Computed values

We ran DFT-LDA on Zn₃Pt₂Pd₂Mn (space group Pmmm) and found that its computed band gap E_g is 0.00 eV. We ran HSE on YSc2ZrSb2 (space group I4mm) and found that its computed band gap E_g is 0.00 eV. We ran HSE on the (101) surface plane of Al₄PtGe (space group P4/mmm) (13.8 Å thin film) and found that its computed band gap E_g is 0.00 eV. We ran HSE on the (110) surface plane of Ga₄Rh₅Fe (space group P4/mmm) (8.4 Å thin film) and found that its computed band gap E_g is 0.00 eV. We ran HSE on MgPtIn4 (space group I4/mcm) and found that its computed band gap E_g is 0.00 eV. When Fe2Co2Ge (space group R-3m) is calculated with r2SCAN+rVV10, the computed band gap E_g is 0.00 eV. When the (010) surface plane of Al₄RhIr (space group C2/m) (3.6 Å thin film) is calculated with HSE, the computed band gap E_g is 0.00 eV. We ran HSE on the (100) surface plane of RuLa₅Se₄ (space group I4/m) (9.5 Å thin film) and found that its computed band gap E_g is 0.00 eV. We ran vdW-DF2 on Zn₂Ag₆Au (space group C2/m) and found that its computed band gap E_g is 0.00 eV. When InAl3AsSb3 (space group Pm) is calculated with HSE, the computed band gap E_g is 0.84 eV. We ran DFT-LDA on FeCoN2 (space group P-4m2) and found that its computed band gap E_g is 0.00 eV. When the (100) surface plane of Zn₂Ni₅As (space group I4/mmm) (3.6 Å thin film) is calculated with HSE, the computed band gap E_g is 0.00 eV.